KFe₂Ti₄O₁₂H (C2/m) was studied in r²SCAN+U, where its rigidity modulus equals 54 GPa and its Young's modulus E equals 139 GPa.
FeMnB₂ (Pmn2₁) was studied in PBEsol, where its rigidity modulus equals 176 GPa and its Young's modulus E equals 441 GPa.
Nb3Mn3ZnSi2 (Pnma) was studied in r2SCAN, where its rigidity modulus equals 87 GPa and its Young's modulus E equals 218 GPa.
Cu5FeSc4Al2O13 (P-6m2) was studied in r²SCAN+U, where its rigidity modulus equals 51 GPa and its Young's modulus E equals 138 GPa.
CrCo₂Si (Fm3̄m) was studied in r2SCAN, where its rigidity modulus equals 114 GPa and its Young's modulus E equals 296 GPa.
Within PBEsol, Th₂FeN₄ (I4/mmm) is found to have a rigidity modulus of 124 GPa and a Young's modulus E of 316 GPa.
Within r²SCAN+U, FeYCaO₄ (P4/nmm) is found to have a rigidity modulus of 69 GPa and a Young's modulus E of 180 GPa.
Within r²SCAN+rVV10, MoAgCsS₄ (P4/n) is found to have a rigidity modulus of 10 GPa and a Young's modulus E of 27 GPa.
Ni₄Fe₃NaSb₄ (P4̄3m) was studied in r2SCAN, where its rigidity modulus equals 50 GPa and its Young's modulus E equals 129 GPa.
Within r2SCAN, AlNiFeTi (F4̄3m) is found to have a rigidity modulus of 98 GPa and a Young's modulus E of 247 GPa.
Within r2SCAN, W₂Ta₂C₃ (R3̄m) is found to have a rigidity modulus of 174 GPa and a Young's modulus E of 444 GPa.
Within r2SCAN, CrTiN (P4/nmm) is found to have a rigidity modulus of 158 GPa and a Young's modulus E of 372 GPa.
Within r2SCAN, AlMnSi (Fdd2) is found to have a rigidity modulus of 110 GPa and a Young's modulus E of 253 GPa.
NbCoN₂ (P6₃mc) was studied in r2SCAN, where its rigidity modulus equals 80 GPa and its Young's modulus E equals 215 GPa.
Within PBEsol, Ti₂BS (P6₃/mmc) is found to have a rigidity modulus of 123 GPa and a Young's modulus E of 296 GPa.
W₂YO₆ (C2/m) was studied in r²SCAN+U, where its rigidity modulus equals 54 GPa and its Young's modulus E equals 145 GPa.